Calculated properties

Formula, Method, Remark, Decimal logarithm of the 25 °C crossing rate in s⁻¹ over the through-sheet barrier from the as-landed state, Decimal logarithm of the 400 °C crossing rate in s⁻¹ over the through-sheet barrier from the as-landed state
one Se atom on free-standing graphene with a divacancy rebuilt as three pentagons and three heptagons, transition-state theory on HSE06-D3(BJ) on r2SCAN+rVV10 geometries, "not checked against measurements; bonds of the sheet break open; the atom probably desorbs more easily than it passes; rough, by a factor of ten or more; no tunnelling", -65.8, -22.8